Computed values

octafluorocyclobutane adsorbed on α-cristobalite SiO2(101) with 4.9 single silanols per nm², molecular adsorption, coverage 0.61 nm⁻²; r²SCAN+rVV10 (remark: this method missed its lab check); adsorbate binding energy E<sub>b</sub> (more negative = stronger binding): -0.45 eV
GeCl<sub>4</sub>/α-Al<sub>2</sub>O<sub>3</sub>(0001) (clean surface), molecular adsorption, coverage 0.73 nm⁻²; rev-vdW-DF2//r²SCAN+rVV10 (remark: not checked against measurements; at best metastable, as a reacted form is lower in r2SCAN+rVV10); adsorbate binding energy E<sub>b</sub> (more negative = stronger binding): -0.66 eV
O adatom on a bare Cu(111) slab, surface coverage 1.14 /nm²; RPA@PBEsol//r²SCAN+rVV10; adsorbate binding energy E<sub>b</sub> (more negative = stronger binding): -4.09 eV
BCl<sub>3</sub> adsorbed on TiN(111) terminated by a complete O layer on the sites of the next N layer, molecular adsorption, coverage 1.08 nm⁻²; r²SCAN+rVV10 (remark: not checked against measurements; an idealized termination); adsorbate binding energy E<sub>b</sub> (more negative = stronger binding): -0.40 eV
HfF<sub>4</sub>/H(1 ML, fcc)/Co(0001), molecular adsorption, coverage 1.19 nm⁻²; vdW-DF2 (remark: not checked against measurements); adsorbate binding energy E<sub>b</sub> (more negative = stronger binding): -0.31 eV
EtCOOH adsorbed on bare Mo(110), molecular adsorption, coverage 0.89 nm⁻²; vdW-DF2 (remark: the same calculation in r2SCAN+rVV10 missed its lab check); adsorbate binding energy E<sub>b</sub> (more negative = stronger binding): -1.22 eV
atomic H adsorbed on bare Au(111), coverage 0.86 per nm²; rev-vdW-DF2 (remark: the same calculation in r2SCAN+rVV10 missed its lab check; the real surface's reconstruction is left out); adsorbate binding energy E<sub>b</sub> (more negative = stronger binding): -2.28 eV; adsorption energy using one-half the total energy of free H<sub>2</sub> as the zero: 0.15 eV
Ru(CH2CHCHCH2)(PhEt) adsorbed on Ru(0001) precovered with 0.6 PhEt per nm², 1.59 nm² cell, PhEt: ethylbenzene; rev-vdW-DF2 (remark: this method missed its lab check on clean surfaces); adsorption energy ΔE<sub>ads</sub> (exothermic negative): -2.79 eV; ΔE<sub>ads</sub> relative to the clean surface (positive = weaker adsorption): 0.60 eV
C2H5OH adsorbed on bare Al(111), molecular adsorption, coverage 0.91 nm⁻²; r²SCAN+rVV10 (remark: this method missed its lab check); adsorbate binding energy E<sub>b</sub> (more negative = stronger binding): -0.62 eV
N<sub>2</sub>H<sub>4</sub> on hydroxylated monoclinic ZrO<sub>2</sub>(-111) with 4.5 bridging OH per nm², molecular adsorption, coverage 0.75 nm⁻²; HSE06-D3//r²SCAN+rVV10 (remark: not checked against measurements); adsorbate binding energy E<sub>b</sub> (more negative = stronger binding): -1.38 eV
TaCl<sub>5</sub> on an unpassivated Ge(100) wafer surface, p(2×2) with buckled dimers, molecular adsorption, coverage 0.78 nm⁻²; HSE06-D3//r²SCAN+rVV10 (remark: the same calculation in r2SCAN+rVV10 missed its lab check); adsorbate binding energy E<sub>b</sub> (more negative = stronger binding): -2.03 eV
SiH<sub>4</sub> adsorbed on GaN(0001), Cl-terminated at θ = 3/4 with respect to top Ga, molecular adsorption, coverage 0.95 nm⁻²; RPBE-D3//r²SCAN+rVV10 (remark: not checked against measurements; the slab has an unscreened polarization field); adsorbate binding energy E<sub>b</sub> (more negative = stronger binding): -0.15 eV
Al/Sc-terminated Al<sub>3</sub>Sc(111) with adsorbed CH<sub>3</sub>CH<sub>2</sub>CH<sub>3</sub>; optB88-vdW//rev-vdW-DF2 (remark: the same calculation in rev-vdW-DF2 missed its lab check); adsorption energy ΔE<sub>ads</sub> (exothermic negative): -0.44 eV; formation energy referenced to gas-phase CH<sub>4</sub> and H<sub>2</sub>: 0.90 eV
dicobalt hexacarbonyl tert-butylacetylene adsorbed on bare AlN(10-10), coverage 0.59 per nm², intact; HSE06-D3//r²SCAN+rVV10 (remark: not checked against measurements; at best metastable, as a reacted form is lower in r2SCAN+rVV10); adsorbate binding energy E<sub>b</sub> (more negative = stronger binding): -5.74 eV
atomic I adsorbed on Si-terminated ZrSi2(021) (axes c < a < b); r²SCAN+rVV10//rev-vdW-DF2 (remark: the same calculation in rev-vdW-DF2 missed its lab check); adsorption energy ΔE<sub>ads</sub> (exothermic negative): -3.10 eV; formation energy referenced to gas-phase HI and H<sub>2</sub>: -2.01 eV
Hf(NMe2)4 adsorbed on bare MgO(100), molecular adsorption, coverage 0.71 nm⁻²; HSE06-D3//r²SCAN+rVV10 (remark: not checked against measurements); adsorbate binding energy E<sub>b</sub> (more negative = stronger binding): -2.34 eV